Calculated properties

## LiAlC [Pnma, No. 62]
DFT-r2SCAN results
volume: 10.0 Å³/atom

## WB₂S₄ [P3m1, No. 156], (11-20) surface
r²SCAN+rVV10 results
surface energy: 1.74 J/m2

## AgBiTe₃ [R-3m, No. 166]
r²SCAN+D4 results
shear modulus: 17 GPa
Young's modulus: 47 GPa

## cubic barium titanate [Pm-3m, No. 221]
r²SCAN+rVV10 results
net moment: 0.00 μB/atom

## Lu₂MoCo₂ [Immm, No. 71]
DFT-r2SCAN results
shear modulus: 46 GPa
Young's modulus: 122 GPa

## DyCdGa [P6₃mc, No. 186]
DFT-r2SCAN results
density: 8.61 g/cm³
energy above competing phases: 21 meV/atom
states at Fermi level: 0.13 per eV per atom

## Ho8Bi3O8Te [C2/m]
DFT-r2SCAN results
shear modulus: 38 GPa
Young's modulus: 98 GPa

## Zr₂Te₃ [R-3, No. 148]
r²SCAN+rVV10 results
density: 6.62 g/cm³
energy above competing phases: 2 meV/atom
cohesive energy: 4.97 eV/atom
states at Fermi level: 0.43 per eV per atom

## Ti₃ReO₈ [P2/m, No. 10], gap: HSE06, wavelength: 248, period: 100, width: 30, height: 150
r²SCAN with the gap of HSE06, with independent particles results
film's refractive index n at 248 nm: 3.08
film's extinction coefficient k at 248 nm: 1.45

## Sc₂PdSi₃ [Pmmn, No. 59]
DFT-r2SCAN results
shear modulus: 62 GPa
Young's modulus: 160 GPa

## Be2W3O8 [P63mc]
DFT-r2SCAN results
energy of formation: -2.27 eV/atom

## TiRe₂Al [Fm-3m, No. 225]
DFT-PBEsol results
net moment: 0.00 μB/atom